Within r²SCAN+rVV10 on rev-vdW-DF2 geometries, an ordered monolayer of the sulfonic acid C8H18O3S (R-SO3H → RSO3* + H*, R = octyl, H* on a surface anion) on clean rutile TiO2(110) slab (3.49 molecules per nm², 2 per cell) (remark: this kind of calculation missed its lab check; sensitive to the slab's thickness; such changes were mostly too negative) is found to have a change in work function on coating (the step in the vacuum level, with no band bending) of -0.56 eV.